Relaxed structures from a DFT study of O on P's site at the P core of the perfect 60° dislocation in InP (F-43m)

They can include metastable forms and reference structures, such as a clean host or a free molecule. Learned potentials proposed many of the starting structures, and made any amorphous part.

The defect in the dipole's cell (In288OP287, charge +1), relaxed in r2SCAN:
576
Lattice="19.6787 -20.5315 -0.9592 23.5939 20.5315 0.4259 0 0 16.707" pbc="T T T"
P 25.766 -0.481 -0.317
P 23.938 -3.86 -0.035
In 19.052 -2.978 -0.029
In 26.349 -3 -0.033
P 21.714 -7.266 0.133
In 24.122 -6.423 0.108
P 16.703 -3.871 0.08
P 31.578 -3.578 0.105
P 21.511 -17.544 0.189
In 16.813 -16.692 0.245
In 23.968 -16.679 0.187
P 24.137 -14.111 0.218
In 19.348 -13.25 0.247
In 26.584 -13.285 0.238
P 19.38 -10.691 0.249
P 26.646 -10.697 0.205
In 21.781 -9.828 0.2
In 29.078 -9.822 0.24
P 29.092 -7.207 0.158
In 16.902 -6.416 0.215
In 31.517 -6.236 0.207
P 16.954 -14.138 0.307
In 14.623 -9.861 0.37
P 14.549 -7.33 0.373
In 12.043 -3.089 0.383
In 34.205 -2.895 0.407
P 11.348 -0.645 0.364
P 12.236 -10.699 0.52
In 9.797 -6.572 0.642
P 42.135 -0.476 0.561
In 37.48 0.437 0.6
P 7.4 -7.333 0.734
P 35.008 -0.417 0.684
P 9.772 -4.071 0.805
P 38.003 2.96 0.751
In 5.29 -2.971 0.875
In 33.452 4.064 0.929
In 35.855 7.313 0.873
P 33.442 6.571 0.986
P 5.872 -0.474 1.054
In 1.311 0.458 1.075
P 31.096 3.177 1.061
In 31.013 10.682 1.083
In 8.363 0.229 1.208
P 9.182 2.736 1.242
In 28.661 7.348 1.163
P 28.618 9.872 1.19
P 11.765 6.193 1.304
P 26.314 6.416 1.3
P 14.201 9.801 1.278
P 21.478 9.801 1.341
In 16.636 10.659 1.335
In 23.875 10.679 1.297
P 16.717 13.244 1.33
P 23.931 13.234 1.328
In 26.32 14.132 1.269
In 11.762 3.527 1.358
In 26.453 3.872 1.359
P 19.114 6.376 1.4
In 14.175 7.181 1.352
In 21.518 7.24 1.376
In 19.162 14.086 1.36
P 19.389 16.649 1.421
P 26.491 16.679 1.354
In 21.846 17.538 1.414
P 16.858 2.944 1.491
P 24.113 2.951 1.482
In 19.268 3.813 1.502
P 14.838 -0.527 1.75
P 29.325 -0.427 1.729
In 17.222 0.395 1.743
In 24.537 0.42 1.738
P 22.174 -0.473 1.767
In 22.675 -3.001 2.031
In 31.428 0.853 2.022
P 20.291 -3.857 2.07
P 27.683 -3.816 2.09
In 30.123 -2.903 2.132
P 25.377 -7.263 2.209
In 20.495 -6.41 2.217
In 27.798 -6.395 2.228
In 15.508 -2.994 2.159
P 17.936 -17.577 2.329
In 20.355 -16.67 2.287
P 20.523 -14.111 2.332
In 22.941 -13.247 2.306
P 22.991 -10.68 2.291
P 30.277 -10.747 2.341
In 18.195 -9.831 2.343
In 25.416 -9.84 2.285
P 18.114 -7.281 2.293
P 32.728 -7.175 2.318
In 15.812 -13.261 2.408
P 15.82 -10.726 2.432
P 13.226 -3.993 2.427
In 13.351 -6.517 2.471
In 35.199 -6.395 2.456
P 35.39 -3.815 2.502
In 11.037 -9.895 2.624
In 37.907 -2.994 2.557
P 10.99 -7.381 2.7
P 38.569 -0.487 2.684
In 41.024 0.424 2.661
In 6.271 -6.437 2.831
In 8.692 -2.957 2.839
In 34.057 0.679 2.814
P 6.354 -3.906 2.935
In 36.951 3.923 2.855
P 37.01 6.451 2.945
O 8.782 -0.834 2.988
P 34.56 3.163 2.996
In 32.258 7.373 3.09
P 2.422 -0.44 3.166
In 4.891 0.431 3.204
P 5.47 2.964 3.23
In 29.92 4.043 3.162
P 29.869 6.552 3.238
P 32.213 9.886 3.157
In 7.981 3.764 3.269
P 8.105 6.347 3.29
In 13.001 10.732 3.348
In 27.442 10.722 3.289
P 27.471 13.26 3.343
In 10.565 7.163 3.36
In 25.117 7.275 3.392
P 17.856 9.8 3.428
P 25.066 9.824 3.378
In 20.277 10.659 3.43
P 20.351 13.224 3.445
In 22.767 14.103 3.426
P 13.152 2.79 3.488
P 27.651 3.003 3.453
In 15.564 3.77 3.55
P 15.451 6.353 3.456
P 22.739 6.39 3.466
In 17.875 7.225 3.478
P 22.986 16.66 3.497
In 25.401 17.581 3.462
P 20.526 2.96 3.607
In 22.906 3.836 3.558
P 18.564 -0.46 3.839
In 20.939 0.42 3.822
In 28.084 0.493 3.779
P 25.767 -0.48 3.86
In 13.675 0.262 3.906
P 23.941 -3.86 4.145
In 19.076 -2.98 4.144
In 26.352 -2.999 4.144
P 16.732 -3.886 4.238
P 21.715 -7.266 4.313
P 29.091 -7.206 4.333
In 24.123 -6.423 4.286
P 31.576 -3.578 4.281
P 21.515 -17.543 4.37
In 16.811 -16.69 4.429
In 23.973 -16.675 4.356
P 24.138 -14.108 4.394
In 26.587 -13.289 4.414
In 19.346 -13.249 4.426
P 19.38 -10.691 4.431
P 26.646 -10.699 4.381
In 21.781 -9.828 4.379
In 29.076 -9.82 4.412
In 16.918 -6.431 4.384
In 31.516 -6.235 4.382
P 16.952 -14.136 4.495
In 14.637 -9.905 4.53
P 14.578 -7.383 4.512
In 12.082 -3.25 4.547
In 34.204 -2.895 4.584
P 12.238 -10.704 4.69
P 42.145 -0.472 4.747
In 9.768 -6.528 4.767
In 37.478 0.437 4.779
P 7.387 -7.325 4.909
P 9.721 -4.007 4.885
P 35.006 -0.418 4.862
In 8.873 0.145 4.897
P 38.002 2.959 4.931
In 5.325 -2.923 5.025
P 11.542 -0.781 4.95
In 35.853 7.308 5.049
In 33.45 4.063 5.106
P 6.179 -0.495 5.186
P 31.093 3.178 5.238
P 33.439 6.57 5.162
In 1.327 0.454 5.27
P 9.257 2.753 5.281
In 28.662 7.35 5.34
In 31.012 10.688 5.258
P 28.617 9.875 5.366
In 26.335 14.144 5.444
In 11.779 3.611 5.489
In 26.455 3.873 5.536
P 11.778 6.244 5.471
P 26.315 6.418 5.477
In 14.194 7.205 5.524
P 14.208 9.817 5.452
P 21.486 9.811 5.517
In 16.645 10.668 5.511
In 23.884 10.688 5.473
P 23.943 13.243 5.504
P 16.722 13.252 5.507
In 19.168 14.091 5.539
P 26.527 16.691 5.529
P 19.125 6.395 5.576
In 21.53 7.252 5.552
P 19.397 16.654 5.602
In 21.855 17.542 5.6
P 16.884 2.957 5.671
P 24.115 2.952 5.659
In 19.289 3.836 5.677
P 22.175 -0.47 5.949
P 29.324 -0.427 5.906
In 17.402 0.431 5.932
In 24.54 0.42 5.916
P 15.074 -0.525 5.97
In 22.679 -2.999 6.212
In 31.427 0.855 6.198
P 20.293 -3.857 6.254
P 27.684 -3.815 6.268
In 15.569 -3.031 6.331
In 30.123 -2.902 6.309
P 25.378 -7.263 6.387
In 20.496 -6.411 6.398
In 27.799 -6.394 6.404
P 17.939 -17.575 6.51
In 20.357 -16.665 6.463
P 20.523 -14.106 6.511
In 22.942 -13.246 6.482
P 22.993 -10.679 6.469
P 30.277 -10.739 6.516
In 18.192 -9.831 6.524
In 25.418 -9.839 6.461
P 18.113 -7.28 6.476
P 32.728 -7.171 6.494
P 13.335 -4.145 6.534
In 15.809 -13.247 6.595
P 15.811 -10.709 6.63
In 13.398 -6.647 6.629
In 35.2 -6.392 6.633
P 35.39 -3.812 6.68
In 37.908 -2.992 6.735
In 11.025 -9.879 6.78
P 10.982 -7.357 6.825
In 41.023 0.426 6.84
P 38.569 -0.484 6.863
In 6.258 -6.452 7.017
In 8.68 -3.147 7.045
In 34.054 0.681 6.99
In 36.95 3.926 7.032
P 6.308 -3.917 7.115
P 37.011 6.454 7.122
P 11.567 -0.896 7.178
P 34.56 3.164 7.173
P 9.395 -0.675 7.33
P 2.533 -0.442 7.317
In 5.048 0.42 7.284
In 29.919 4.045 7.34
In 32.258 7.375 7.266
P 32.209 9.889 7.331
P 5.502 2.963 7.388
In 8.023 3.69 7.379
P 8.121 6.301 7.443
P 29.869 6.554 7.415
In 10.56 7.175 7.533
In 13.003 10.737 7.524
In 27.44 10.718 7.468
P 27.462 13.254 7.525
P 27.651 3.004 7.631
P 15.466 6.387 7.632
P 22.741 6.393 7.644
In 25.119 7.276 7.57
P 17.867 9.816 7.606
P 25.065 9.824 7.556
In 20.288 10.669 7.608
P 20.364 13.234 7.622
In 22.781 14.112 7.603
In 25.442 17.59 7.636
P 13.152 2.914 7.658
In 15.601 3.815 7.728
In 22.911 3.841 7.736
In 17.892 7.245 7.657
P 23.018 16.668 7.674
P 20.533 2.963 7.785
In 13.72 0.428 7.91
P 25.768 -0.479 8.041
In 20.972 0.429 8.024
In 28.085 0.494 7.958
P 18.605 -0.457 8.059
P 23.942 -3.861 8.325
In 19.086 -2.984 8.335
In 26.353 -2.999 8.324
P 16.739 -3.888 8.441
P 21.532 -17.543 8.536
In 23.993 -16.683 8.521
P 26.651 -10.71 8.549
P 21.716 -7.265 8.494
P 29.091 -7.204 8.51
In 24.126 -6.425 8.466
P 31.575 -3.576 8.458
In 12.076 -3.224 8.494
In 16.81 -16.684 8.606
P 24.146 -14.114 8.562
In 26.598 -13.305 8.567
In 19.346 -13.245 8.605
P 19.38 -10.687 8.61
In 21.782 -9.827 8.556
In 29.077 -9.817 8.589
In 16.915 -6.434 8.568
In 31.517 -6.233 8.559
P 16.952 -14.131 8.676
In 14.63 -9.88 8.74
P 14.564 -7.352 8.75
In 34.202 -2.893 8.76
P 12.231 -10.689 8.851
P 42.177 -0.471 8.906
In 9.824 -6.576 8.956
P 35.001 -0.415 9.039
In 37.472 0.442 8.955
P 7.415 -7.312 9.083
P 9.791 -4.061 9.081
P 38.001 2.964 9.109
In 5.365 -2.935 9.248
In 35.851 7.32 9.219
In 33.451 4.066 9.283
P 33.44 6.573 9.338
P 6.135 -0.452 9.43
In 1.373 0.451 9.403
P 31.095 3.178 9.415
In 31.019 10.697 9.437
In 8.654 0.405 9.525
P 9.248 2.91 9.54
In 28.666 7.355 9.518
P 28.624 9.881 9.544
P 14.213 9.832 9.63
In 26.341 14.152 9.629
In 11.812 3.67 9.723
In 26.456 3.876 9.715
P 11.781 6.285 9.652
P 26.318 6.421 9.655
In 14.203 7.224 9.706
In 21.529 7.252 9.731
P 21.489 9.813 9.696
In 16.65 10.677 9.689
In 23.886 10.691 9.652
P 23.949 13.248 9.684
P 16.727 13.259 9.684
In 19.174 14.096 9.714
P 26.549 16.703 9.719
P 24.116 2.953 9.838
P 19.125 6.391 9.755
P 19.406 16.658 9.775
In 21.867 17.546 9.767
P 16.875 2.967 9.85
In 19.289 3.83 9.855
P 14.919 -0.519 10.027
P 22.188 -0.47 10.144
P 29.324 -0.426 10.086
In 17.294 0.426 10.071
In 24.549 0.424 10.103
P 20.296 -3.858 10.442
P 27.684 -3.817 10.447
In 22.682 -3.001 10.394
In 31.426 0.857 10.381
In 15.492 -3.025 10.485
In 30.124 -2.902 10.487
In 20.365 -16.667 10.629
P 22.997 -10.682 10.644
In 25.425 -9.853 10.636
P 25.381 -7.272 10.564
In 20.495 -6.412 10.579
In 27.8 -6.396 10.584
P 17.945 -17.575 10.679
P 20.53 -14.108 10.683
In 22.95 -13.248 10.652
P 30.279 -10.725 10.697
In 18.192 -9.827 10.704
P 18.111 -7.277 10.661
P 32.73 -7.165 10.671
P 13.165 -3.908 10.716
In 15.807 -13.245 10.777
P 15.812 -10.708 10.818
In 13.344 -6.449 10.808
In 35.202 -6.389 10.809
P 35.391 -3.81 10.854
In 37.908 -2.99 10.904
In 11.045 -9.892 10.963
P 11.003 -7.377 11.028
P 38.574 -0.484 11.028
In 41.031 0.427 10.992
In 6.284 -6.443 11.195
In 8.785 -3.158 11.247
In 34.056 0.683 11.17
In 36.949 3.935 11.208
P 6.389 -3.906 11.313
P 34.56 3.167 11.349
P 37.006 6.465 11.296
In 32.26 7.379 11.442
P 2.486 -0.435 11.5
In 4.966 0.452 11.512
In 29.921 4.046 11.516
P 32.219 9.894 11.508
P 9.569 -0.728 11.638
P 5.496 2.985 11.577
In 7.999 3.79 11.63
P 8.113 6.37 11.643
P 29.872 6.555 11.593
In 27.445 10.724 11.645
In 10.568 7.194 11.729
In 25.118 7.277 11.747
P 25.069 9.826 11.733
In 13.006 10.744 11.705
P 27.481 13.263 11.702
P 13.155 2.864 11.827
P 27.652 3.004 11.809
P 15.461 6.38 11.811
P 22.74 6.39 11.822
In 17.886 7.239 11.834
P 17.864 9.813 11.782
In 20.285 10.667 11.785
P 20.361 13.232 11.799
In 22.777 14.111 11.78
P 23.01 16.667 11.849
In 25.431 17.587 11.816
In 15.575 3.801 11.909
In 22.905 3.836 11.914
In 13.614 0.308 12.035
P 20.524 2.961 11.965
In 28.086 0.494 12.139
P 18.537 -0.453 12.204
P 25.77 -0.48 12.225
In 20.921 0.42 12.185
P 23.943 -3.863 12.505
In 19.046 -2.978 12.497
In 26.354 -3 12.503
In 24.126 -6.427 12.64
P 16.692 -3.871 12.598
P 31.578 -3.576 12.635
P 21.522 -17.541 12.712
In 23.979 -16.665 12.705
P 24.142 -14.102 12.745
P 26.651 -10.702 12.74
In 21.784 -9.831 12.733
P 21.716 -7.268 12.671
P 29.093 -7.205 12.69
In 16.898 -6.417 12.742
In 31.518 -6.234 12.739
In 16.814 -16.69 12.778
In 26.594 -13.294 12.781
In 19.35 -13.248 12.778
P 19.381 -10.69 12.787
In 29.079 -9.819 12.776
P 11.435 -0.662 12.827
P 16.955 -14.135 12.85
In 14.613 -9.833 12.898
P 14.53 -7.295 12.892
In 12.071 -3.116 12.907
In 34.205 -2.893 12.936
P 12.231 -10.686 13.046
In 9.814 -6.62 13.148
P 42.138 -0.473 13.077
In 37.483 0.441 13.126
P 35.011 -0.416 13.213
P 7.403 -7.337 13.266
P 9.806 -4.131 13.297
P 38.003 2.965 13.28
In 5.354 -2.942 13.422
In 35.855 7.323 13.403
In 33.452 4.069 13.46
P 33.442 6.576 13.515
P 6.054 -0.459 13.623
In 1.312 0.462 13.574
P 31.097 3.18 13.592
In 31.012 10.679 13.614
In 8.582 0.39 13.708
P 9.224 2.895 13.733
In 28.66 7.346 13.695
P 28.616 9.87 13.72
P 11.777 6.255 13.828
P 26.313 6.414 13.831
P 14.208 9.822 13.808
In 23.883 10.687 13.828
In 26.339 14.144 13.803
In 11.796 3.618 13.882
In 26.451 3.87 13.891
P 19.119 6.388 13.932
In 14.191 7.211 13.883
In 21.524 7.248 13.908
P 21.485 9.808 13.872
In 16.644 10.67 13.866
P 23.946 13.243 13.859
P 16.721 13.253 13.86
In 19.166 14.091 13.889
P 19.392 16.654 13.949
P 26.543 16.693 13.891
In 21.848 17.541 13.939
P 24.111 2.949 14.014
P 16.863 2.96 14.028
In 19.273 3.826 14.034
P 14.92 -0.523 14.212
P 22.154 -0.472 14.309
P 29.33 -0.426 14.262
In 17.277 0.417 14.264
In 24.524 0.417 14.274
P 20.274 -3.853 14.603
P 27.687 -3.815 14.624
In 22.663 -3.001 14.562
In 31.433 0.857 14.552
P 25.38 -7.263 14.741
In 20.486 -6.408 14.749
In 15.5 -3.004 14.683
In 30.127 -2.902 14.664
In 20.359 -16.67 14.809
In 22.944 -13.248 14.837
P 22.996 -10.681 14.822
In 25.419 -9.839 14.816
P 18.101 -7.271 14.83
P 32.727 -7.176 14.85
In 27.801 -6.394 14.761
P 17.942 -17.582 14.856
P 20.526 -14.111 14.86
In 15.806 -13.234 14.942
P 30.277 -10.752 14.877
In 18.187 -9.823 14.876
P 15.802 -10.692 14.971
In 13.35 -6.492 15.012
In 35.197 -6.395 14.987
P 13.214 -3.97 14.992
P 35.388 -3.815 15.032
In 37.904 -2.993 15.084
In 11.038 -9.888 15.159
P 10.992 -7.374 15.238
P 38.569 -0.487 15.209
In 41.024 0.422 15.18
In 34.062 0.682 15.342
In 6.274 -6.447 15.37
In 8.771 -3.172 15.412
In 36.953 3.93 15.384
P 6.371 -3.914 15.49
P 34.563 3.166 15.525
P 37.01 6.46 15.474
In 32.26 7.374 15.621
P 2.403 -0.437 15.669
In 4.849 0.464 15.659
In 29.92 4.043 15.693
P 32.216 9.887 15.687
P 5.467 2.976 15.756
In 7.991 3.722 15.847
P 8.11 6.32 15.838
P 29.871 6.552 15.769
In 27.441 10.718 15.821
P 9.493 -0.733 15.858
In 10.565 7.155 15.911
In 25.114 7.272 15.923
P 25.065 9.822 15.91
In 13 10.73 15.884
P 27.472 13.255 15.879
P 13.133 2.836 15.999
P 27.651 3.003 15.984
P 15.45 6.363 15.987
P 22.736 6.386 15.998
In 17.875 7.228 16.012
P 17.857 9.802 15.959
In 20.278 10.659 15.961
P 20.352 13.224 15.974
In 22.768 14.104 15.953
P 22.987 16.66 16.021
In 25.403 17.579 15.979
P 20.519 2.957 16.139
In 15.553 3.781 16.084
In 22.9 3.832 16.09
In 13.531 0.269 16.194
In 28.083 0.493 16.309
P 18.522 -0.457 16.398
In 20.907 0.417 16.369
